DFT results

crystal & symmetry & system & method & remark & surface energy [J/m2] & lab value \\
\hline
PdAu$_{2}$ (10$\bar{1}$1) & R$\bar{3}$m & t$_{film}$ = 6.1 Å & EAM (force field) & - & 1.33 & - \\
K2MnHgCl6 & P-1 & (110) surface, 7.2 Å film & PET-OMat-S (machine-learned potential) & not the ground state & 0.02 & - \\
MoPd$_{7}$ (100) & I4/mmm & t$_{film}$ = 7.8 Å & r²SCAN & - & 1.88 & - \\
BaPdZn2 & Cmcm & (001) surface, 15.1 Å film & HSE06 & doubtful: it includes the strain energy of another functional's geometry & 0.68 & - \\
TiCoAl (100) & Cmcm & t$_{film}$ = 7.7 Å & LDA & doubtful: it includes the strain energy of another functional's geometry & 2.43 & - \\
Sc$_{2}$HfIn$_{3}$ (101) & P4/mmm & t$_{film}$ = 9.2 Å & PBEsol & - & 1.44 & - \\
Ti2MoMn3 & P4/mmm & (110) surface, 8.3 Å film & PBEsol & - & 3.00 & - \\
LaIrAl (010) & Pnma & t$_{film}$ = 8.5 Å & optB88-vdW & doubtful: it includes the strain energy of another functional's geometry & 1.32 & - \\
Cd$_{4}$HgSeTe$_{4}$ (100) & Imm2 & t$_{film}$ = 6.8 Å & HSE06 & - & 0.24 & - \\
MnFeAl$_{4}$ (101) & P4/mmm & t$_{film}$ = 8.5 Å & PBEsol & doubtful & 2.33 & - \\
Na$_{2}$Tl$_{3}$Br$_{5}$ (110) & C2/m & t$_{film}$ = 8.4 Å & HSE03 & doubtful: it includes the strain energy of another functional's geometry & 0.19 & - \\
TaWMo$_{2}$P$_{4}$ (11$\bar{2}$0) & P3m1 & t$_{film}$ = 4.8 Å & optB88-vdW & doubtful: it includes the strain energy of another functional's geometry & 2.31 & - \\
trirutile-type nickel tantalate (100) & - & t$_{film}$ = 7.1 Å & PBEsol & - & 1.26 & - \\
Cu3BiSe4 & Pmn21 & (110) surface, 10.4 Å film & r²SCAN & - & 0.28 & - \\
Ir$_{3}$Pt (110) & P4/mmm & t$_{film}$ = 3.8 Å & HSE06 & doubtful: it includes the strain energy of another functional's geometry & 2.94 & - \\
K$_{2}$HgCl$_{4}$ (001) & C2/m & t$_{film}$ = 6.9 Å & PBEsol & - & 0.12 & - \\
ThCr2Si2-type SrRh$_{2}$As$_{2}$ (101) & - & t$_{film}$ = 7.6 Å & SevenNet-l3i5 (machine-learned potential) & - & 0.56 & - \\
Sc$_{2}$ZrIn (100) & I4/mmm & t$_{film}$ = 6.6 Å & HSE06 & doubtful: it includes the strain energy of another functional's geometry & 1.42 & - \\
AsTe$_{2}$ (10$\bar{1}$1) & P$\bar{3}$m1 & t$_{film}$ = 15.0 Å & HISS & doubtful: it includes the strain energy of another functional's geometry & 0.17 & - \\
corundum-type titanium(III) oxide (11$\bar{2}$0) & - & t$_{film}$ = 5.0 Å & PBEsol & - & 1.41 & - \\
ZrW$_{2}$MoN$_{2}$ (110) & P4mm & t$_{film}$ = 8.5 Å & HSE12+SOC & doubtful: it includes the strain energy of another functional's geometry & 2.15 & - \\
Ag2GeSbS4 & Pmn21 & (110) surface, 10.3 Å film & HSE06 & doubtful: it includes the strain energy of another functional's geometry & -0.15 & - \\
Mg$_{2}$Ni$_{4}$C (001) & I4$_{1}$/amd & t$_{film}$ = 5.6 Å & BEEF-vdW & doubtful: it includes the strain energy of another functional's geometry & 1.40 & - \\
BaCrO$_{4}$ (barium chromate) & I4$_{1}$/amd & (100) slab, t$_{film}$ = 3.9 Å & r²SCAN & - & 0.27 & - \\
Y$_{3}$Ir (100) & Pnma & t$_{film}$ = 10.7 Å & PBEsol & - & 1.36 & - \\
Li$_{4}$CuNBr$_{2}$ (100) & Immm & t$_{film}$ = 5.5 Å & HISS+SOC & doubtful: it includes the strain energy of another functional's geometry & 0.81 & - \\
TiTaNbRu3 & P4mm & (110) surface, 6.5 Å film & HSE03 & doubtful: it includes the strain energy of another functional's geometry & 2.61 & - \\
Pt$_{5}$In (010) & Cmmm & t$_{film}$ = 6.0 Å & PBEsol & - & 2.15 & - \\
Hf$_{3}$Zr$_{3}$GaSb$_{2}$ (10$\bar{1}$0) & P$\bar{6}$2m & t$_{film}$ = 13.0 Å & HSE06 & doubtful: it includes the strain energy of another functional's geometry & 1.83 & - \\
Hf3Mo2Pd & Cmmm & (010) surface, 13.7 Å film & r²SCAN+SOC & doubtful: it includes the strain energy of another functional's geometry & 2.63 & - \\
InP (indium phosphide) & P4$_{2}$/mnm & (100) slab, t$_{film}$ = 10.8 Å & LDA & doubtful: it includes the strain energy of another functional's geometry & 0.55 & InP (F-43m): surface energy = 0.86 J/m² (single crystal, (110) face, indentation bend fracture) \\
In5Cl3I2 & C2/m & (100) surface, 12.7 Å film & MACE-MPA-0 (machine-learned potential) & - & 0.06 & - \\